First-principles data

Task: estimate the rVV10 result for bismuth substituting for tellurium (site 5 of 5) in ordered Sb2S0.5Te2.5 (space group Pm) (10% Bi).
Answer: calculated gap between filled and empty levels 0.000 eV

Q: What does HSE06+D3(BJ) give for a neutral As vacancy in B2AsP (space group P-4m2) (32-atom cell)?
A: The calculated gap between filled and empty levels is 0.000 eV.

Task: estimate the GGA-PBEsol result for a neutral indium monovacancy (site 6 of 6) in ordered In0.75Al0.25N (space group Pm) (32-atom cell) (remark: doubtful: the moment doesn't fit the electron count, so bands are partly filled on this k-mesh).
Answer: calculated gap between filled and empty levels 0.000 eV

Task: estimate the HSE06+D3(BJ) result for phosphorus substituting for tellurium in GaInSTe (space group P-6m2) (1 in 8).
Answer: calculated gap between filled and empty levels 0.000 eV

Task: estimate the WC result for CoAuS2 (space group P2/c).
Answer: calculated gap between filled and empty levels 0.054 eV

Q: What does optB86b-vdW give for neutral cadmium on the tin site (site 2 of 2) in Sn3CdSe4 (space group R-3m) (32-atom cell)?
A: The calculated gap between filled and empty levels is 0.000 eV.

Q: What does HSE give for zinc substituting for lead in α-PbO2 (1 in 8)?
A: The calculated gap between filled and empty levels is 0.000 eV, the net spin moment of the cell is 2 μB and the largest spin moment on one atom is 0.492 μB.

Q: What does r²SCAN give for CuBaP2O7 (space group P-1)?
A: The calculated gap between filled and empty levels is 1.504 eV.

Task: estimate the GGA-PBEsol result for cadmium substituting for zinc (site 4 of 4) in Zn2HgSeTe2 (space group Pm) (25% Cd).
Answer: calculated gap between filled and empty levels 0.066 eV

Q: What does HSE give for tellurium substituting for phosphorus (site 2 of 2) in Mg2NaKP2 (space group P4mm) (1 in 8)?
A: The calculated gap between filled and empty levels is 0.000 eV.

Task: estimate the r²SCAN result for lead substituting for cadmium in CdSe (space group Fm-3m) (1 in 16).
Answer: calculated gap between filled and empty levels 0.000 eV

Q: What does HSE give for bismuth substituting for tin in Sn2Cd2P3Sb (space group C2) (1 in 8)?
A: The calculated gap between filled and empty levels is 0.000 eV.

Task: estimate the Hartree-Fock result for Sr substituting for Ba in BaOsF6 (space group R-3m) (1 in 4).
Answer: calculated gap between filled and empty levels 12.78 eV

Q: What does HSE give for a neutral germanium monovacancy (site 4 of 4) in ordered Sn0.25Si0.25Ge0.5 (space group Pmc2_1) (32-atom cell)?
A: The calculated gap between filled and empty levels is 0.000 eV.

Q: What does PBEsol+D3 give for P substituting for Bi in BaAgBi (space group P63/mmc) (1 in 8)?
A: The calculated gap between filled and empty levels is 0.000 eV.

Task: estimate the LDA result for Ga2MgCa (space group Fm-3m).
Answer: calculated gap between filled and empty levels 0.000 eV

Q: What does EV93 give for rhodium substituting for magnesium in antifluorite Mg2C (6.25% Rh)?
A: The calculated gap between filled and empty levels is 0.000 eV.

Task: estimate the AM05 result for a neutral Cu interstitial in LaNbO4 (space group P2/c) (24-atom cell) (remark: doubtful: the run may have ended in a false, metastable or unconverged electronic or spin state).
Answer: calculated gap between filled and empty levels 0.000 eV

Q: What does MS0 give for a neutral As vacancy (site 2 of 2) in Ga4As3Sb (space group Pmm2) (32-atom cell)?
A: The calculated gap between filled and empty levels is 0.000 eV.

Q: What does HSEsol give for a neutral O interstitial in PbCo2F6 (space group P-31m) (27-atom cell)?
A: The calculated gap between filled and empty levels is 0.596 eV, the net spin moment of the cell is 20 μB and the largest spin moment on one atom is 3.208 μB.

Q: What does r²SCAN give for magnesium substituting for silicon in BaSi2 (space group P4_332) (1 in 16)?
A: The calculated gap between filled and empty levels is 0.130 eV.

Q: What does LDA give for a neutral Hf vacancy (4-fold site) in Hf3ZrS5Te3 (space group Pm) (24-atom cell)?
A: The calculated gap between filled and empty levels is 0.046 eV.

Q: What does r2SCAN50 give for bismuth substituting for tellurium in KTeOF3 (space group P2_1) (1 in 4)?
A: The calculated gap between filled and empty levels is 7.399 eV, the net spin moment of the cell is 1 μB and the largest spin moment on one atom is 0.913 μB.

Q: What does AM05 give for Al7P4As2Sb (space group R3m)?
A: The calculated gap between filled and empty levels is 0.113 eV.

Task: estimate the HSE result for ruthenium substituting for gallium in Al2GaInP4 (space group Pmm2) (1 in 4).
Answer: calculated gap between filled and empty levels 0.660 eV, net spin moment of the cell 1 μB and largest spin moment on one atom 0.519 μB

Task: estimate the r²SCAN result for a neutral Si vacancy (site 6 of 6) in SnGe3Si6 (space group Cm) (30-atom cell) (remark: doubtful: the moment doesn't fit the electron count, so bands are partly filled on this k-mesh).
Answer: calculated gap between filled and empty levels 0.000 eV

Q: What does GGA-PBEsol give for cadmium substituting for indium in GaIn2P2Sb (space group I-4m2) (1 in 10)?
A: The calculated gap between filled and empty levels is 0.000 eV.

Q: What does HSE give for C substituting for N (site 5 of 5) in Sc3In3Ga2N8 (space group C2/m) (1 in 24)?
A: The calculated gap between filled and empty levels is 1.018 eV, the net spin moment of the cell is 1 μB and the largest spin moment on one atom is 0.547 μB.

Q: What does rVV10 give for vanadium substituting for tungsten (site 2 of 2) in MoWS3Se (space group P-6m2) (1 in 6)?
A: The calculated gap between filled and empty levels is 0.000 eV.

Task: estimate the PBE0 result for nickel substituting for tungsten in cubic WO3 (1 in 8) (remark: doubtful: the moment doesn't fit the electron count, so bands are partly filled on this k-mesh).
Answer: calculated gap between filled and empty levels 0.000 eV, net spin moment of the cell 1.746 μB and largest spin moment on one atom 0.887 μB

Task: estimate the r2SCAN0 result for a neutral manganese monovacancy (site 2 of 2) in Mn3Rb2Se4 (space group Ibam) (36-atom cell) (remark: not the ground state).
Answer: calculated gap between filled and empty levels 0.000 eV, net spin moment of the cell 53 μB and largest spin moment on one atom 4.526 μB

Task: estimate the GGA-PBEsol result for Bi substituting for Se (site 4 of 4) in Cd2SeTe (space group Cm) (1 in 8) (remark: doubtful: the moment doesn't fit the electron count, so bands are partly filled on this k-mesh).
Answer: calculated gap between filled and empty levels 0.000 eV